First-principles data

Within HSE, FrRuF6 (space group R-3) is found to have a theoretical band gap of 3.83 eV.
Within HSE, Ta₂WVP₄ (space group P-6m2) is found to have a theoretical band gap of 0.00 eV.
Within HSE, GePbSi₃C₄Sn (space group P1) is found to have an electron band mass of 0.31 m0.
TiZn5Sb (space group P4/mmm) was studied in GGA-PBEsol, where its average DOS within approximately ±0.2 eV of the Fermi level equals 0.545 states/eV per atom, its Hill-averaged shear modulus G_H equals 42.53 GPa, its Young's modulus (Voigt–Reuss–Hill average) equals 109.8 GPa, its stiffness matrix element C11 equals 120.5 GPa, its stiffness matrix element C12 equals 73.03 GPa and its stiffness matrix element C13 equals 64.00 GPa.
Within PET-OMat-S (machine-learned potential), BaTiNiAs₂ (space group I-4m2) is found to have a stiffness matrix element C44 of 33.25 GPa, a polycrystalline Poisson's ratio ν (Hill average) of 0.288, a polycrystalline longitudinal sound velocity of 4.115 km s⁻¹, an isotropic aggregate V_S of 2.246 km s⁻¹ and a Debye characteristic temperature from elastic data of 265.8 K.
Within GGA-PBEsol, SrCaCu₂Ga₂ (space group P-3m1) is found to have an E_form of -0.29 eV per atom.
MgCdZn₂Te₄ (space group I-4) was studied in HISS, where its theoretical band gap equals 2.61 eV.
Within GGA-PBEsol, Ta₂VN₃ (space group Cm) is found to have a V/N of 10.0 Å³/atom.